We ran r2SCAN on r2SCAN+rVV10 geometries on the adsorbed product of the step Mo(CO)6 → Mo(CO)5* + CO* on adsorbate-free Mo (110) facet (θ = 0.89 nm⁻²) (remark: the product may have lower forms) and found that its work function with the adsorbate is 5.11 eV.
When the gas-phase reaction Si(CH3)3(OCH3) + SiF(OSiH3)3 → SiF(CH3)3 + Si(OCH3)(OSiH3)3 (second reactant: a molecular model of a fluoride; surface modeled: silica) is calculated with ωB97M-V//ωB97X-D3(BJ) (remark: not checked against measurements), the reaction enthalpy at 298 K is -12.9 kJ/mol, the Gibbs energy of reaction at 100 °C and 1 bar is -14.6 kJ/mol, the Gibbs energy of reaction at 200 °C and 1 bar is -14.7 kJ/mol, the Gibbs energy of reaction at 300 °C and 1 bar is -14.7 kJ/mol and the Gibbs energy of reaction at 400 °C and 1 bar is -14.6 kJ/mol.